First-principles data

r2SCAN run on layered hexagonal Al₀.₇₅Sc₀.₂₅N doped with 8.33 cat% Lu, held flat, stress-free, Al₃₂Sc₁₂Lu₄N₄₈ SQS supercell, one configuration (remark: not checked against measurements) finished: energy relative to the wurtzite phase = 118.2 meV per formula unit
r²SCAN+rVV10 run on titanium-doped rocksalt GaN, dopant site fraction 12.5%, compensating cation-vacancy site fraction 4.17%, stress-free, Ga₄₀Ti₆N₄₈ SQS supercell, one configuration (remark: this method missed its lab check) finished: energy relative to the wurtzite phase = 626.8 meV per formula unit
PBEsol run on zinc blende Al0.67Sc0.33N with B on 4.17% of the cation sites, stress-free, one quasi-random Al30Sc16B2N48 cell (remark: not checked against measurements) finished: energy relative to the wurtzite phase = 101.2 meV per formula unit
r²SCAN+rVV10 run on NaCl-type GaN with 4.17% Li and 8.33% Zr substitution on the cation sublattice, stress-free, Ga₄₂Zr₄Li₂N₄₈ SQS supercell, one configuration (remark: this method missed its lab check) finished: energy relative to the wurtzite phase = 669.2 meV per formula unit
r²SCAN+rVV10 run on layered hexagonal AlN (layers constrained to be planar) co-doped with 8.33% Hf on the cation sublattice and 8.33% C on the anion sublattice, stress-free, Al₄₄Hf₄C₄N₄₄ SQS supercell, one configuration (remark: not checked against measurements) finished: energy relative to the wurtzite phase = 188.2 meV per formula unit
PBEsol run on rock salt AlN with Ca on 16.7% of the cation sites and V on 8.33% of the cation sites, stress-free, one quasi-random Al36Ca8V4N48 cell (remark: the same calculation in r2SCAN+rVV10 missed its lab check) finished: energy relative to the wurtzite phase = 197.3 meV per formula unit
PBEsol run on zb-AlN:Li,Ti with Li on 4.17% and Ti on 8.33% of cation sites, stress-free, Al₄₂Ti₄Li₂N₄₈ SQS supercell, one configuration (remark: not checked against measurements) finished: energy relative to the wurtzite phase = 77.4 meV per formula unit
r2SCAN run on zincblende GaN with 33.3% Er cation substitution, stress-free, Ga₃₂Er₁₆N₄₈ SQS supercell, one configuration (remark: not checked against measurements) finished: energy relative to the wurtzite phase = 67.6 meV per formula unit